First-principles data

Compound & Case & Theory & Remark & Length of the Mo–O bond [angstrom] & Shortest Mo–Mo bond length [angstrom] & Longest Mo–Mo bond length [angstrom] & Substrate–adsorbate bond distance d(Mo–C) [angstrom] \\
\hline
Mo(110)-(2×1)-O (θ = 1/2, 3-fold hollow sites) & surface Mo atom (bonded to O and 10 Mo, and to C of the adsorbate; 1.0 Å below the adsorbate-free surface's top heavy atom) beside intact adsorbed Mo(CO)6, surface concentration Γ = 0.89 nm⁻² & r²SCAN+rVV10 & at best metastable, as a reacted form is lower & 2.11 & 2.65 & 3.29 & 2.02 \\